Calculated properties

4H-SiC (P63mc), Au_Si, 4H, Si(h) site, charge state -1, 2 unpaired electrons by HSE06 (partly with r²SCAN force constants) + T-matrix (remark: not checked against measurements; the defect's scattering is probably a little low; a weak resonance can come from the cell's size; leaves out scattering by the defect's spin or reorientation; from a small supercell, whose images affect the defect strongly; the force constants are rough) → resonance frequency for phonon scattering 2.6 THz
cubic BAs (F-43m), Sn_B, charge state +1 by HSE06 (partly with r²SCAN force constants) + T-matrix (remark: not checked against measurements; from a small supercell, whose images affect the defect strongly) → resonance frequency for phonon scattering 3.0 THz
B3 AlSb, C_Al, charge state +1 by r²SCAN + T-matrix (remark: not checked against measurements; the defect's scattering is probably a little low; a weak resonance can come from the cell's size) → resonance frequency for phonon scattering 3.1 THz
BN (F-43m), interstitial H, neutral, 1 unpaired electron by HSE06 (partly with r²SCAN force constants) + T-matrix (remark: not checked against measurements; leaves out scattering by the defect's spin or reorientation; from a small supercell, whose images affect the defect strongly) → resonance frequency for phonon scattering 11 THz
wurtzite ZnO (P63mc), Bi on Zn's site, charge +1 by PBEsol (partly with r²SCAN force constants) + T-matrix (remark: not checked against measurements; the defect's scattering is probably a little low; a weak resonance can come from the cell's size) → resonance frequency for phonon scattering 1.4 THz
w-AlN, O_i, charge-neutral by HSE06 (partly with r²SCAN force constants) + T-matrix (remark: not checked against measurements) → resonance frequency for phonon scattering 5.0 THz
diamond cubic Si (Fd-3m), Co_Si, charge state +1 by PBEsol (partly with r²SCAN force constants) + T-matrix (remark: not checked against measurements; from a small supercell, whose images affect the defect strongly; sensitive to a small gap between the defect's levels) → resonance frequency for phonon scattering 2.8 THz
zinc blende GaAs, Ca_Ga, charge state -1 by PBEsol (partly with r²SCAN force constants) + T-matrix (remark: not checked against measurements; the defect's scattering is probably a little low; a weak resonance can come from the cell's size; from a small supercell, whose images affect the defect strongly) → resonance frequency for phonon scattering 1.1 THz
zinc-blende AlAs (F-43m), vacancy on As's site, charge +1 by r²SCAN + T-matrix (remark: not checked against measurements; the defect's scattering is probably a little low; a weak resonance can come from the cell's size; a lower structure may have been missed; this charge state may not be the stable one; rough, as an atom is too loosely held to be harmonic) → resonance frequency for phonon scattering 1.4 THz
zinc blende GaP (F-43m), Cu_i, charge state +1 by PBEsol (partly with r²SCAN force constants) + T-matrix (remark: not checked against measurements; the defect's scattering is probably a little low; a weak resonance can come from the cell's size) → resonance frequency for phonon scattering 1.8 THz
diamond (C), Fe_i, charge state -2 by r²SCAN + T-matrix (remark: not checked against measurements) → resonance frequency for phonon scattering 8.1 THz
α-Al2O3 (R-3c), Ge_Al, q = -3, Ge displaced from the lattice site after relaxation by HSE06 (partly with r²SCAN force constants) + T-matrix (remark: not checked against measurements; the defect's scattering is probably a little low; a weak resonance can come from the cell's size) → resonance frequency for phonon scattering 3.1 THz
zinc blende GeSi, Er_Si, ordered model, q = +1, Er relaxed off-site by HSE06 (partly with r²SCAN force constants) + T-matrix (remark: not checked against measurements; rough, as its electronic state depends on the k-points; the real, disordered material conducts heat much less well) → resonance frequency for phonon scattering 1.2 THz
ZB InP, Si_i, charge state +2 by r²SCAN + T-matrix (remark: not checked against measurements; the defect's scattering is probably a little low; a weak resonance can come from the cell's size) → resonance frequency for phonon scattering 3.1 THz
beta-Si3N4, Ge_Si, charge-neutral by HSE06 (partly with r²SCAN force constants) + T-matrix (remark: not checked against measurements; this method makes the pure crystal's conductivity far too high) → resonance frequency for phonon scattering 5.3 THz
zinc blende BP, O_P, q = -1, O displaced from the lattice site after relaxation by HSE06 (partly with r²SCAN force constants) + T-matrix (remark: not checked against measurements; from a small supercell, whose images affect the defect strongly) → resonance frequency for phonon scattering 4.9 THz
wurtzite GaN, Hf_Ga, charge state +1 by r²SCAN + T-matrix (remark: not checked against measurements; the defect's scattering is probably a little low; a weak resonance can come from the cell's size) → resonance frequency for phonon scattering 2.9 THz
β-Ga2O3 (C2/m), oxygen monovacancy (V_O), neutral defect on the three-coordinate oxygen site bonded to two octahedral gallium atoms by HSE06 (partly with r²SCAN force constants) + T-matrix (remark: not checked against measurements; a lower structure may have been missed; this charge state may not be the stable one) → resonance frequency for phonon scattering 1.3 THz
MgO (Fm-3m), Au on Mg's site, charge -1 by r²SCAN + T-matrix (remark: not checked against measurements; the defect's scattering is probably a little low; a weak resonance can come from the cell's size) → resonance frequency for phonon scattering 1.8 THz
wurtzite BeO, P_O, charge state -1 by HSE06 (partly with r²SCAN force constants) + T-matrix (remark: not checked against measurements; the defect's scattering is probably a little low; a weak resonance can come from the cell's size; the change in the bonds probably reaches beyond the atoms calculated) → resonance frequency for phonon scattering 7.4 THz